Computed values

Task: estimate the GGA-PBE result for Hf substituting for Ta (8-fold site) in Ta3Ru5B2 (P4/mbm) (1 in 12).
Answer: substitution energy E_sub -0.29 eV

Q: What does GGA-PBEsol give for a Li dopant on a Cu site in intermetallic WCuAl4 (Cmme) (1 in 6)?
A: The substitution energy E_sub is 0.42 eV.

Q: What does GGA-PBE give for Rb substituting for Ba in Ba2SrSi6 (P-1) (1 in 8) (remark: doubtful: it includes the strain energy of another functional's geometry)?
A: The substitution energy E_sub is 1.56 eV.

Task: estimate the SevenNet-0 (machine-learned potential) result for a Sn dopant on an Al site in Ni4AlAs3 (nickel aluminum arsenide) (P-6m2) (1 in 4).
Answer: substitution energy E_sub 0.49 eV